Simulation summary

the gas-phase silylation Co(acac)2 + SiH4 → Co(SiH3)(acac) + Hacac (Hacac: acetylacetone (enol), acac: acetylacetonate) was studied in PBE0-D3(BJ)//ωB97X-D3(BJ) (remark: not checked against measurements; the saddle lies below the separated products), where its activation enthalpy ΔH‡ at 298 K (quartet pathway, relative to isolated reactants) equals 138.2 kJ/mol. Within r2SCAN-D4//PBE0-D3(BJ), the gas-phase reaction GeCl3(NEt2) → GeHCl3 + EtN=CHMe (remark: not checked against measurements) is found to have an enthalpy of activation at 298 K (one step) of 249.9 kJ/mol. Within r2SCAN-D4//ωB97X-D3(BJ), the gas-phase ligand exchange Pt(MeCp)(CH3)3 + SiH3N(CH3)2 → Pt(N(CH3)2)(MeCp)(CH3)2 + SiH3CH3 (remark: not checked against measurements) is found to have an enthalpy of activation at 298 K (singlet pathway, from separated reactants) of 164.1 kJ/mol. Within PW6B95-D3(BJ)//ωB97X-D3(BJ), the gas-phase reaction Hf(MeCp)2(CH3)2 + HOSiH2OSiH2OH → Hf(OSiH2OSiH2OH)(MeCp)(CH3)2 + MeCpH (second reactant: a molecular model of a pair of neighbouring silanols; surface modeled: silica; MeCpH: 1-methylcyclopentadiene) (remark: not checked against measurements; a proton relay through the neighboring OH wasn't searched, and can be far lower; another of the model's groups binds in the highest saddle, which may lie too low; part of the path wasn't followed, so the barrier may be higher) is found to have an enthalpy of activation at 298 K (singlet pathway, from separated reactants) of 49.2 kJ/mol. gas-phase HI activation by PtCl2(CO)2 through oxidative addition to yield PtHCl2I(CO)2 was studied in r2SCAN-D4//ωB97X-D3(BJ) (remark: the same calculation in ωB97M-V missed its lab check on activation energies), where its enthalpy of activation at 298 K (singlet pathway, from separated reactants) equals 116.2 kJ/mol. Within r2SCAN-D4//ωB97X-D3(BJ), the gas-phase silylation reaction CrO2Cl2 + SiH4 → CrO2(SiH3)Cl + HCl (remark: not checked against measurements; a lower saddle may exist) is found to have an enthalpy of activation at 298 K (singlet pathway, from separated reactants) of 160.4 kJ/mol. the gas-phase proton-transfer reaction GeH4 + N2H4 → GeH3NHNH2 + H2 was studied in CCSD(T)//ωB97X-D3(BJ) (remark: the same calculation in ωB97M-V missed its lab check on activation energies; its basis overbinds saddles with such heavy atoms, so the barrier is probably too low), where its enthalpy of activation at 298 K (singlet pathway, from separated reactants) equals 200.5 kJ/mol. the gas-phase ligand exchange SnCl4 + BH3 → SnHCl3 + BH2Cl was studied in PBE0-D3(BJ)//ωB97X-D3(BJ) (remark: not checked against measurements), where its enthalpy of activation at 298 K (singlet pathway, from separated reactants) equals -14.6 kJ/mol. the gas-phase reaction TaCl4(NMe2) → TaHCl4 + MeN=CH2 was studied in PBE0-D3(BJ) (remark: not checked against measurements; the saddle lies below the separated products), where its enthalpy of activation at 298 K (one step) equals 185.4 kJ/mol and its molar entropy of activation for one step at 298 K and 1 bar equals -12 J/(mol K). the exchange reaction TiBr4(g) + SiH(CH3)3(g) → TiHBr3(g) + SiBr(CH3)3(g) was studied in PBE0-D3(BJ)//ωB97X-D3(BJ) (remark: not checked against measurements), where its enthalpy of activation at 298 K (singlet pathway, from separated reactants) equals 79.4 kJ/mol. Within PW6B95-D3(BJ)//ωB97X-D3(BJ), the gas-phase oxidative addition WCp2 + H2 → WH2Cp2 (remark: the same calculation in ωB97M-V missed its lab check on activation energies; strong spin-orbit coupling is left out) is found to have a 298 K activation enthalpy for the triplet channel measured from the separated-reactant asymptote of 68.5 kJ/mol. the gas-phase protolysis Ru(EtCp)2 + HI → Ru(EtCp)I + EtCpH (EtCpH: 1-ethylcyclopentadiene) was studied in r2SCAN-D4//ωB97X-D3(BJ) (remark: the same calculation in ωB97M-V missed its lab check on activation energies; the saddle lies below the separated products), where its enthalpy of activation at 298 K (singlet pathway, from separated reactants) equals 85.5 kJ/mol.